Simulation summary

Y on the Hf site in tetragonal Hf$_{4}$CuSi (#124) (site fraction 1/16) was studied in PBEsol, where its DOS within ~0.4 eV of E$_{F}$ equals 0.967 states/eV per atom. As on the P site in monoclinic SrGeP$_{2}$O$_{8}$ (#15) (site fraction 1/8) was studied in PBEsol (remark: doubtful: the cell isn't fully relaxed), where its calculated widest DOS gap near the Fermi level E$_{F}$ equals 4.070 eV and its calculated HOMO-LUMO gap equals 4.070 eV.